Zn2AuCa, (010)-oriented film, roughly 10 angstroms thick, using the ordered phase's crystallographic axes, outermost calcium atoms replaced by lithium / HSE06 (remark: doubtful) / near-Fermi-level density of states (DOS, window half-width ≈ 0.2 eV) 0.309 states/eV per atom
hafnium diantimonide (HfSb2) (No. 140) / r2SCAN / near-Fermi-level density of states (DOS, window half-width ≈ 0.2 eV) 0.213 states/eV per atom
Zn4NiZr5 (No. 123), (101) surface, film thickness 9.6 Å / PBEsol / near-Fermi-level density of states (DOS, window half-width ≈ 0.2 eV) 1.029 states/eV per atom
Al2Pd4YCa (No. 187) / HSE06 / near-Fermi-level density of states (DOS, window half-width ≈ 0.2 eV) 0.442 states/eV per atom